Computed values

Compound & Case & Functional & Remark & Result \\
\hline
Si-N bond breaking by acid hydrolysis (H$_3$O⁺ in water, Si3N4 cluster model Si(OH)$_3$-N(SiH$_3$)$_2$) & 1 M etchant, 3 more waters treated explicitly, associative channel & B3LYP-D4/C-PCM & this method missed its lab check; ωB97M-V's Si-N barriers are far below those from measured etch rates & Gibbs free energy at 25 °C of the upper point relative to the lower point (points taken from the ωB97M-V barrier) 74.0 kJ/mol \\
gaseous AsH2Cl & - & PBE0-D3(BJ) & - & dipole moment 1.95 D; highest occupied molecular orbital (HOMO) energy -7.90 eV; calculated H-L gap 6.37 eV; zero-point vibrational energy 43.5 kJ/mol; standard molar entropy S°_m(298 K) 269 J/(mol K); calculated harmonic wavenumber of the strongest IR absorption band 2190 cm^-1 \\